Computed values

1. α-cristobalite SiO2(101) with 4.9 single silanols per nm², band of the C-C stretch of CH bonded to two C and Ru (the lower in wavenumber of 2 such; one mode per cell) at the reacting site before the step O-Ru(C5H5)(CO)2* + H2O → O-Ru(OH)(CO)2* + CpH (earlier: RuCpEt(CO)2 binds at O-H and loses Et as C2H6), 1.6 nm² cell: GGA-PBEsol (remark: such values missed their lab check in r2SCAN+rVV10) harm. freq. 1115 cm^-1